Simulation summary

compound & space group & case & functional & remark & result \\
\hline
Ge$_4$P$_5$N$_3$ & No. 146 & - & PET-OMat-S (machine-learned potential) & without LO-TO splitting & highest Γ-point phonon frequency 715 1/cm \\
Mo$_3$Si$_4$C$_7$ & No. 160 & - & r2SCAN meta-GGA & - & a 3.104 Å; c 57.21 Å; crystallographic density D$_x$ 5.053 g/cm^3; average nearest-neighbor distance ⟨d$_{NN}$⟩ 1.916 Å; min. C–1NN distance 1.866 Å; first-shell C bond distance (max.) 2.110 Å \\
ZrIn$_3$ & No. 139 & - & MS2 & - & volume per atom 22 Å³/atom \\
Ba$_2$HfOS$_3$ & No. 71 & +1% biaxial strain parallel to (001), zero out-of-plane strain & HSE06 hybrid DFT & - & average nearest-neighbor distance ⟨d$_{NN}$⟩ 2.594 Å; min. O–1NN distance 2.078 Å; first-shell O bond distance (max.) 2.078 Å \\
N & No. 20 & at a pressure of 1.5 GPa & r2SCAN+D3(BJ) & - & volume per atom 16 Å³/atom \\
CaZnAsH & No. 166 & - & DFT (PBEsol) & - & volume per atom 17 Å³/atom \\
WCu12 & Im-3 & - & SevenNet-l3i5 (machine-learned potential) & - & formation enthalpy 0.3 eV/atom \\
TaNbN & No. 8 & ε$_{biax}$ = +0.75% in the (001) plane & PET-OMAD-S (machine-learned potential) & - & elastic strain energy 1.584 meV per atom; average in-plane stress (tensile positive) 2.556 GPa \\